Computed values

amorphous gallium-zinc oxide (1:1 Ga:Zn), O atom (bonded to 3 Ga; 3.46 Å from the defect) at an O vacancy holding two H (charge +2; as one H on metal and a hydroxyl; the missing O was bonded to 2 Ga and 1 Zn; nearest metals Ga at 1.5 Å, Zn at 2.4 Å, Ga at 2.5 Å, Zn at 3.1 Å and Zn at 3.3 Å) / r²SCAN (remark: not checked against measurements; a learned potential made the glass; without the cell's charged background, about 0.2 eV higher per unit of positive charge; with the core hole its sign may differ) / initial-state O 1s binding-energy shift (relative to its element's mean in the defect-free film) 0.55 eV / initial-state O 1s binding-energy shift (relative to the same atom without the defect) 0.15 eV
bare (100) face of TiN, Al atom (in CH3Al; bonded to C, and to N of the surface) of the adsorbed product of the step AlMe2* → AlMe* + Me* (earlier: AlMe3 monomer dissociates at its bond to Me), coverage 0.86 × 10¹⁴ cm⁻² / PBEsol ΔSCF on r²SCAN+rVV10 geometries (remark: not checked against measurements; the program warned about the relaxation's electronic state; the product may have lower forms) / core-level Al 2p3/2 binding-energy shift (relative to Al bonded to 3 C in gaseous AlMe3, after adding the adsorbate-free surface's work function) -3.98 eV
rhombohedral BaTiO3 (space group R3m, rhombohedral), niobium at the titanium position (Nb_Ti) / DD-RSH-CAM / distance from the Nb atom to its nearest neighbour, O (charge +1) 1.90 Å / displacement of the Nb atom from the lattice site (charge +1) 0.10 Å / distance from the Nb atom to its nearest neighbour, O (charge 0) 1.91 Å / displacement of the Nb atom from the lattice site (charge 0) 0.12 Å
surface-hydroxylated bixbyite-structured In2O3(111) bearing 3.4 bridge-bonded OH per nm², O atom (in C5HF6O2; bonded to C, and to In of the surface; accepting an H bond from O; one of 2 alike) of reacted hexafluoroacetylacetone (enol) (split into C5HF6O2 (on In) and H (on O)), coverage 0.56 × 10¹⁴ cm⁻² / HSE06 ΔSCF on r²SCAN+rVV10 geometries (remark: its lab check passed, but had no case like this; other products may be lower) / core-level O 1s binding energy (from the vacuum level of the adsorbate-free surface, calibrated to one measured line) 536.41 eV / core-level O 1s binding-energy shift (relative to the substrate's own line) 2.59 eV
Pt(CH2CHCH2)2* scission to Pt(CH2CHCH2)(CH2CHCH)* + H* on Si-terminated PtSi (011) (axis convention b < a < c) precovered by 5.7 Cl nm⁻², simulation cell of 1.58 nm² in the surface plane / harmonic transition-state theory on r²SCAN+rVV10//rev-vdW-DF2 (remark: the same calculation in rev-vdW-DF2 missed its lab check on clean surfaces' barriers; the layer rearranges into a higher form than its reference, and a lower one may exist; the barrier may be too low, as DFT didn't follow the whole path; may be too fast, as any rise to the separated fragments isn't counted) / log10 of the forward rate constant in s⁻¹ (200 °C) 3.4 / log10 of the forward rate constant in s⁻¹ (300 °C) 5.0 / log10 of the forward rate constant in s⁻¹ (400 °C) 6.2 / log10 of the reaction probability per collision from the gas (300 °C, if the layer doesn't block it) -7.2
TiO2(001) (anatase, hydroxylated, terminal OH at 4.7 nm⁻²), surface Ti atom (bonded to 4 O, and to 2 F of the adsorbate; 1.6 Å below the adsorbate-free surface's top heavy atom) beside reacted NF3 (split into NO (with O from the slab, with no bond to the surface) and 3 × F (on Ti)), coverage 0.78 × 10¹⁴ cm⁻² / r²SCAN ΔSCF on r²SCAN+rVV10 geometries (remark: its lab check passed, but had no case like this; the real surface's full reconstruction is left out; its calibration, in a metal, may not carry over; other products may be lower; less sure for a transition metal in a compound) / core-level Ti 2p3/2 binding energy (from the vacuum level of the adsorbate-free surface, calibrated to one measured line) 463.65 eV
cubic Ag (space group Fm-3m, cubic), C_i migration / r²SCAN (remark: this method missed its lab check on diffusivities) / migration barrier for diffusion in three dimensions (without zero-point energy) 0.87 eV / migration barrier for diffusion in three dimensions (with zero-point energy) 0.85 eV
missing oxygen atom near the interface of o-HfO2(100) on a-SiO2, 3.0 Å deep on the o-HfO2 side of interface 1, site bound to 4 Hf / HISS (remark: one site in one model; a metastable level in HSE06; the same calculation in HSE06 missed its lab check) / transition level above valence band of orthorhombic HfO2 (0/-1) 6.24 eV / transition level above valence band of orthorhombic HfO2 (-1/-2) 6.12 eV
the reaction cyclo[CH(SiI)CHCHCHCH]* → cyclo[CH(Si)CHCHCHCH]* + I* on Co/Si-terminated CoSi2(110) / optB88-vdW//rev-vdW-DF2 (remark: not checked against measurements) / reaction energy (each species adsorbed separately) -0.18 eV
SiH2Cl2(ads) on bare β-phase Si3N4(10-10), molecular adsorption, coverage 0.76 nm⁻² / r²SCAN+rVV10 (remark: at best metastable, as a reacted form is lower in r2SCAN+rVV10) / shortest bond from adsorbate Cl to surface Si 2.26 Å / largest change in Si-Cl bond length on adsorption 0.233 Å / largest change in Si-H bond length on adsorption -0.012 Å
amorphous indium-gallium oxide (1:5 In:Ga), O atom (bonded to 3 Ga; 2.36 Å from the defect) at an O vacancy holding two H (charge 0; as two H on metals; the missing O was bonded to 3 Ga; nearest metals Ga at 2.0 Å, Ga at 2.1 Å, Ga at 2.5 Å, Ga at 3.4 Å and In at 3.5 Å) / HSE06 on r²SCAN geometries (remark: such values missed their lab check; a learned potential made the glass) / quadrupole coupling C_Q of ¹⁷O 5.49 MHz
amorphous HfO2 with a surface OH density of 6.7 nm⁻², Al atom (bonded to 3 N, and to O of the surface) of intact adsorbed Al(NMe2)3, coverage 0.84 × 10¹⁴ cm⁻² / PBEsol ΔSCF on r²SCAN+rVV10 geometries (remark: not checked against measurements; one small patch, and a learned potential made the glass; at best metastable, as a reacted form is lower) / core-level Al 2p3/2 binding-energy shift (relative to Al bonded to 3 N in gaseous Al(NMe2)3) -0.64 eV
a-InGaZnO (In:Ga:Zn = 10:1:1), In atom (bonded to 6 O at 2.11 to 2.25 Å) (the higher in coupling of 2 such), quenched sample no. 5, free of defects / r²SCAN with semicore states (remark: such values missed their lab check, which had only other elements; a learned potential made the glass) / quadrupole coupling C_Q of ¹¹⁵In 159 MHz
an extra Co atom in amorphous MgSiO3, charge +1, mean over cells / r²SCAN+rVV10 on r²SCAN geometries (remark: not checked against measurements; a learned potential made the glass) / barrier to migrate 10 Å from its lowest site 1.81 eV
reaction HI* → H* + I* on Ir(111) precovered with 2.5 Me-amd per nm², 1.61 nm² cell, Me-amd: N,N'-dimethylacetamidinate / harmonic transition-state theory on optB88-vdW//rev-vdW-DF2 (remark: the same calculation in rev-vdW-DF2 missed its lab check on clean surfaces' barriers; the saddle is mainly another motion than the bond's breaking) / log10 of the forward rate constant in s⁻¹ (200 °C) 10.4 / log10 of the forward rate constant in s⁻¹ (300 °C) 10.9 / log10 of the forward rate constant in s⁻¹ (400 °C) 11.2 / log10 of the backward rate constant in s⁻¹ (300 °C, per site at unit coverages) -1.8
SiO2(101) (α-cristobalite, 4.9 single silanols/nm²), band of the O-H stretch of weakly hydrogen-bonded OH bonded to Si (one mode per cell) at the reacting site after the step O-HfCl3* + MeNH2 → O-HfCl2(NHMe)* + HCl (earlier: HfCl4 binds at O-H and loses Cl as HCl), lateral cell size 1.6 nm² / r²SCAN+rVV10 (remark: such values missed their lab check in r2SCAN+rVV10; the product may have lower forms; rough for a hydrogen-bonded group) / anharmonic wavenumber (Morse estimate) 3602 cm-1
bare Co(0001) surface, recoil ejection of Co from the surface, outward normal recoil of the highest atom, an Co with 9 Co-Co surface bonds, cell area 0.63 nm², 0 K / r²SCAN molecular dynamics (remark: this method missed its lab check on differences between elements' cohesive energies) / threshold recoil energy 6.41 eV / ratio of the threshold recoil energy to the frozen-atom removal energy 1.08
cubic GaSb, rhenium at the gallium position (Re_Ga) / r²SCAN+rVV10 / Bader charge of the Re atom (defect charge 0) -0.04 e / Bader charge of the Re atom (defect charge -1) -0.13 e
H-terminated Si(100)-(2×1) with one H per dimer atom, reaction Si-H* + Ga(NMe2)3 → Si-Ga(NMe2)2* + HNMe2 (ligand exchange on a hydrogen-ended surface), periodic cell with a 1.18 nm² cross section / r²SCAN+rVV10 / change in the cell's outward dipole (at the transition state, from the surface before the step) 0.87 e Å / Hirshfeld charge of the reacting Si atom (at the transition state) -0.05 e / Hirshfeld charge of the reacting H atom (at the transition state) 0.00 e / Hirshfeld charge of the reacting Ga atom (at the transition state) 0.51 e / Hirshfeld charge of the reacting N atom (at the transition state) -0.11 e / change in the cell's outward dipole (after the step, with any gaseous product gone, from the surface before the step) 0.17 e Å
amorphous In-Ga oxide (In:Ga = 1:2), In atom (bonded to 5 O; to 6 O without the defect; 2.90 Å from the defect) at interstitial H (charge -1; as a hydroxyl; nearest metals Ga at 2.4 Å, Ga at 2.6 Å, In at 2.7 Å, Ga at 2.9 Å and In at 2.9 Å) / HSE06 on r²SCAN geometries (remark: such values missed their lab check, which had only other elements; a learned potential made the glass; metals trap two of the electrons, and in HSE06 such forms are almost never as stable as charge +1; includes a lasting rearrangement of the glass) / quadrupole coupling C_Q of ¹¹⁵In 404 MHz
amorphous indium-gallium oxide (2:1 In:Ga), O atom (bonded to 3 In and 1 Ga; 2.92 Å from the defect) at interstitial H (charge -1; as H on metal; nearest metals In at 1.8 Å, Ga at 2.5 Å, Ga at 2.8 Å, Ga at 2.9 Å and Ga at 3.0 Å) / LAK on r²SCAN geometries (remark: such values missed their lab check; a learned potential made the glass; usually not the lowest form at this charge; includes a lasting rearrangement of the glass) / quadrupole coupling C_Q of ¹⁷O -2.13 MHz
amorphous indium-zinc oxide (2:1 In:Zn), In atom (bonded to 6 O; to 4 O without the defect; 3.90 Å from the defect) at an O vacancy (charge +2; the missing O was bonded to 3 In; nearest metals In at 2.0 Å, In at 2.5 Å, In at 3.4 Å, In at 3.5 Å and In at 3.7 Å) / r²SCAN (remark: not checked against measurements; a learned potential made the glass; without the cell's charged background, about 0.2 eV higher per unit of positive charge; with the core hole its sign may differ) / initial-state In 1s binding-energy shift (relative to its element's mean in the defect-free film) -0.20 eV / initial-state In 1s binding-energy shift (relative to the same atom without the defect) -0.35 eV
P on In's site near the interface of pseudomorphic In0.5Ga0.5As on InP(001), 6.8 Å into the InP from interface 1, at a site bonded to 4 P / HSE (remark: one site in one model; this method missed its lab check) / transition level above valence band of In0.5Ga0.5As (+2/+1) 0.47 eV / transition level below conduction band of In0.5Ga0.5As (+2/+1) 0.05 eV / transition level above valence band of InP (+2/+1) 0.93 eV / transition level below conduction band of InP (+2/+1) 0.39 eV
SiO2 on fully strained Si0.5Ge0.5(001) (a_∥ = a_Si), Si dangling bond (backed by two Si and one Ge, a centre of the Pb family) near the interface, 0.9 Å into the Si0.5Ge0.5 from interface 1, total charge 0, reaction: Si-F + H2O → Si-OH + HF / r²SCAN+rVV10 + transition-state theory with a kT/h prefactor (remark: one path at one site in one model; the reactants have a lower arrangement; not checked against measurements) / log10 of the zero-point-corrected forward rate per second (at 125 °C) 2.8 / log10 of the zero-point-corrected forward rate per second (at 400 °C) 7.2
perovskite (BaZrO3)_8 containing 1 substitutional Zn at Ba positions, stress-free, space group P1, pseudocubic axes a ≤ b ≤ c / r²SCAN+rVV10 (remark: this method missed its lab check; the cell is polar, so this may be a frozen ferroelectric's response) / soft-mode frequency along a 214 cm-1 / soft-mode frequency along b 202 cm-1 / soft-mode frequency along c 211 cm-1 / soft-mode share of the ionic permittivity along a 0.09 / soft-mode share of the ionic permittivity along b 0.16 / soft-mode share of the ionic permittivity along c 0.22
a-InGaZnO (In:Ga:Zn = 1:3:6), O atom (bonded to 2 Ga and 1 Zn; 3.76 Å from the defect) at interstitial H (charge -1; as a hydroxyl; nearest metals Zn at 2.4 Å, Ga at 2.4 Å, Zn at 2.5 Å, Zn at 2.6 Å and Ga at 2.6 Å) / r²SCAN (remark: such values missed their lab check; a learned potential made the glass; metals trap two of the electrons, and in HSE06 such forms are almost never as stable as charge +1; includes a lasting rearrangement of the glass) / quadrupole coupling C_Q of ¹⁷O 6.04 MHz / field-gradient asymmetry η 0.21
cubic Ga7AlAs8 (space group F-43m, cubic), tin at the gallium position (Sn_Ga), alloy with ordered site occupancy, 4a crystallographic site with 4 adjacent arsenic atoms, 2.46 Å away on average / HSE (remark: this method missed its lab check) / highest stable charge 1 e / lowest stable charge 0.00 e
the aqueous oxidation of the Si-Si bond of SiH2-Si on an edge of a ten-atom cage cut from silicon and capped with H, as on a (100) face (a cluster model of silicon) by H2O2 with NH3, 3 further explicit waters, etchant at 1 mol/L, its parts already together, multistep oxidation / ωB97M-V/C-PCM//B3LYP-D4 (remark: this method missed its lab check) / Gibbs energy barrier at 25 °C (largest rise from the reactants or any minimum reached first) 89.5 kJ/mol / log10 of the Eyring rate per bond in s⁻¹ (25 °C, 1 mol/L of preassociated etchant) -2.9
amorphous gallium-zinc oxide (2:1 Ga:Zn), O atom (bonded to 1 Ga and 2 Zn at 1.81 to 1.96 Å), quenched sample no. 5, free of defects / LAK on r²SCAN geometries (remark: such values missed their lab check; a learned potential made the glass) / quadrupole coupling C_Q of ¹⁷O 4.74 MHz
a-GeSe2, one CH4 molecule, at one cell's bottleneck, in a ring of 10 Ge and 10 Se atoms, centred 2.56 Å from the nearest atom of the undisturbed glass, closest contact H to Se 2.61 Å / r²SCAN+rVV10 (remark: not checked against measurements; a learned potential made the glass) / barrier to permeation (highest point of the easiest path through the glass, relative to the free gas) 0.53 eV / barrier to diffusion (highest point of the easiest path through the glass, relative to the lowest site) 0.74 eV / zero-point correction to the barrier to permeation 0.07 eV
nitrided GeO2/Ge(001), Ge dangling bond (backed by three Ge) with added F (charge 0; 0.7 Å into the Ge from the interface; nearest its centre are F at 0.9 Å, Ge at 0.9 Å and Ge at 2.6 Å) in a stack / PBEsol on HSE06 geometries (remark: atoms' shifts narrowly missed their lab check; one small model of the interface) / initial-state Ge 2p binding-energy shift caused by the defect (one atom 4.1 Å from the defect's centre) 0.01 eV / initial-state Ge 2p binding-energy shift caused by the defect (one atom 4.2 Å from the defect's centre) 0.00 eV / initial-state Ge 2p binding-energy shift caused by the defect (mean over 2 atoms 4.5 Å from the defect's centre) -0.01 eV / initial-state Ge 2p binding-energy shift caused by the defect (one atom 4.6 Å from the defect's centre) 0.02 eV / initial-state Ge 2p binding-energy shift caused by the defect (one atom 4.7 Å from the defect's centre) 0.03 eV
(La + P)-doped rutile TiO2 (16-f.u. cell, Ti sites substituted with 1 La and 1 P), configuration: lowest energy found, geometry: stress-free, space group: P1, axes: ideal rutile with a ≤ b, single domain, 0 K, fixed strain / DFT-LDA (remark: the same calculation in r2SCAN+rVV10 missed its lab check; the rutile cell is partly reconstructed; the rutile cell can't hold a distortion that may lower it; the cell is polar, so this may be a frozen ferroelectric's response; undoped rutile TiO2 comes out much too soft) / permittivity between fields of ±1 MV/cm (along c) 114 / polarization induced by 1 MV/cm (along c, in the stiffer sense) 7.78 μC/cm² / energy density stored at 1 MV/cm (along c, in the stiffer sense) 3.71 J/cm³ / polarization induced by 1 MV/cm (along c, in the softer sense) 12.24 μC/cm² / energy density stored at 1 MV/cm (along c, in the softer sense) 6.81 J/cm³